DFT results

Ba3Mg2Cd3 intermetallic (P63/mcm, No. 193) by r²SCAN -> ΔH_f -0.19 eV per atom
scandium telluride ScTe3 (Cmcm, No. 63) by r2SCAN+rVV10 -> ΔH_f -0.81 eV per atom
Heusler Co2FeSn (Fm-3m) by OFR2 -> ΔH_f -0.03 eV per atom
Y5Ir3 (P4/ncc) by r²SCAN -> ΔH_f -0.83 eV per atom
bismuth manganese oxide Bi2MnO4 (P21/c, No. 14) by r2SCAN+U -> ΔH_f -1.54 eV per atom
calcium silver bismuth telluride CaAgBiTe3 (P3m1, No. 156) by r2SCAN+rVV10 -> ΔH_f -0.71 eV per atom
potassium uranium oxide K2U3O9 (P-3m1, No. 164) by r²SCAN -> ΔH_f -3.21 eV per atom
hafnium nitride Hf4N (Pm-3m, No. 221) by r²SCAN -> ΔH_f -0.76 eV per atom